Ti₂PtNiGe₂ (Pm, no. 6), point defect V_Ti[0] (site 8 of 8), 48-atom supercell, referenced to the pure elements by r2SCAN+rVV10 → formation energy 4.92 eV
MgPb₆S₇ (P1̄, no. 2), point defect V_S[0] (site 2 of 4), 28-atom supercell, referenced to the pure elements by HSE (remark: doubtful: it includes the strain energy of another functional's geometry) → formation energy 2.23 eV
TaRuSi (Pnma, no. 62), point defect V_Si[0], 24-atom supercell, referenced to the pure elements by PET-OMAD-S (machine-learned potential) → formation energy 4.06 eV
FeCo₂ (R3m, no. 160), point defect V_Fe[0] (6-fold site), Fe-rich environment, 24 atoms per supercell by GAM (remark: doubtful: it includes the strain energy of another functional's geometry) → formation energy -0.30 eV
Y₈Ru (P6̄2m, no. 189), point defect V_Y[0] (13-fold site), Y-rich environment, 27 atoms per supercell by r²SCAN → formation energy 1.86 eV
HfNbAu (P4/nmm, no. 129), point defect Hf_Au[0], 24-atom supercell, referenced to the pure elements by r²SCAN → formation energy 2.01 eV
Co₂NiAl (I4̄m2, no. 119), point defect V_Ni[0], 32-atom supercell, referenced to the pure elements by r²SCAN (remark: doubtful: it includes the strain energy of another functional's geometry) → formation energy 1.51 eV
ordered ZnS₀.₅Se₀.₂₅Te₀.₂₅ (Pmm2, no. 25), point defect Se_Te[0], 32-atom supercell, referenced to the pure elements by r²SCAN → formation energy -0.76 eV
Ni₆BSi₂ (P31m, no. 157), point defect Ni_Si[0], 27-atom supercell, referenced to the pure elements by HSE (remark: doubtful: it includes the strain energy of another functional's geometry) → formation energy 2.80 eV
GaAl₅P₃As₃ (Pmm2, no. 25), point defect V_P[0] (site 2 of 3), 24-atom supercell, referenced to the pure elements by HSE (remark: doubtful: it includes the strain energy of another functional's geometry) → formation energy 4.50 eV
MgCdZn₄Te₆ (Pmm2, no. 25), point defect V_Te[0] (site 5 of 6), 24-atom supercell, referenced to the pure elements by HSE (remark: doubtful: it includes the strain energy of another functional's geometry) → formation energy 3.20 eV
ScZrSi (P4/nmm, no. 129), point defect Sc_Zr[0], 24-atom supercell, referenced to the pure elements by PET-OMAD-S (machine-learned potential) → formation energy 0.12 eV
Fe₁₅Pd (Pm3̄m, no. 221), point defect V_Fe[0] (site 1 of 4), Fe-rich environment, 32 atoms per supercell by r2SCAN+rVV10 → formation energy 2.07 eV
Hf₂SnSe₆, point defect Se_Sn[0] in a sheet, 36-atom supercell, referenced to the pure elements by PET-OMAD-S+D3(BJ) (machine-learned potential) → formation energy 1.41 eV
TiWRh₃Co₃ (P4̄m2, no. 115), point defect V_Co[0] (next to 4 Co, 4 Rh and 4 W), 32-atom supercell, referenced to the pure elements by GGA-PBEsol → formation energy 2.48 eV
RbO₈ (P4/mmm, no. 123), point defect Rbᵢ[0], Rb-rich environment, 36 atoms per supercell by HSE06+D3(BJ) (remark: doubtful: it includes the strain energy of another functional's geometry) → formation energy -1.69 eV
La8Sb5Te (I-4), neutral Sb vacancy (site 2 of 2), 28-atom cell, from the pure elements by GGA-PBEsol → formation energy 3.80 eV
ordered Ga₂.₅Al₀.₅N₂As (Cm, no. 8), point defect V_Ga[0] (site 3 of 5), 36-atom supercell, referenced to the pure elements by TM (remark: doubtful: it includes the strain energy of another functional's geometry) → formation energy 2.69 eV
K₄RhO₅ (I4, no. 79), point defect Cuᵢ[0], 30-atom supercell, referenced to the pure elements by HSE (remark: doubtful: it includes the strain energy of another functional's geometry) → formation energy 0.64 eV
Li₃BaNb₄O₁₂ (Im3̄, no. 204), point defect V_Li[0], 40-atom supercell, referenced to the pure elements by MACE-MPA-0 (machine-learned potential) → formation energy 2.03 eV
SnGe2C (P-6m2), neutral Sn vacancy, 32-atom cell, from the pure elements by r2SCAN+D3(BJ) → formation energy 3.69 eV
Sr₄SnO₆ (R3̄c, no. 167), point defect V_Sr[0] (6-fold site), 44-atom supercell, referenced to the pure elements by r²SCAN → formation energy 7.76 eV
Ca₂ZnGa₃Al₄ (P4̄m2, no. 115), point defect Gaᵢ[0], 30-atom supercell, referenced to the pure elements by MACE-MPA-0 (machine-learned potential) → formation energy 1.67 eV
PtAg₁₅ (P6̄m2, no. 187), point defect V_Ag[0] (site 2 of 5), Pt-rich environment, 32 atoms per supercell by GGA-PBEsol → formation energy 0.81 eV
In2Ga6P7As (Cm), neutral Ga vacancy (site 2 of 4), 32-atom cell, from the pure elements by r2SCAN+D3(BJ) → formation energy 4.13 eV
Cd₃Hg₃S₅Te (P3m1, no. 156), point defect V_Hg[0] (site 3 of 3), 36-atom supercell, referenced to the pure elements by r²SCAN → formation energy 2.37 eV
SrAg₉Zn₃ (C2/m, no. 12), point defect V_Zn[0] (10-fold site), 26-atom supercell, referenced to the pure elements by HSE (remark: doubtful: it includes the strain energy of another functional's geometry) → formation energy 0.90 eV
WNi₃ (I4/mmm, no. 139), point defect V_Ni[0] (site 1 of 2), W-rich environment, 36 atoms per supercell by HSE (remark: doubtful: it includes the strain energy of another functional's geometry) → formation energy 1.80 eV
YLu₂ScO₆ (R3, no. 146), point defect V_Lu[0] (site 1 of 2), 30-atom supercell, referenced to the pure elements by r2SCAN+D3(BJ)-ATM → formation energy 14.30 eV
Zn₃SSeTe (Imm2, no. 44), point defect V_S[0], 30-atom supercell, referenced to the pure elements by HSE (remark: doubtful: it includes the strain energy of another functional's geometry) → formation energy 3.81 eV
In₅Sn₃ (P4/mmm, no. 123), point defect V_In[0] (site 2 of 3), Sn-rich environment, 32 atoms per supercell by GGA-PBEsol → formation energy 0.43 eV
MnSe₂O₅ (C2/c, no. 15), point defect V_Mn[0], 32-atom supercell, referenced to the pure elements by HSE (remark: doubtful: two programs disagree under PBEsol) → formation energy 5.28 eV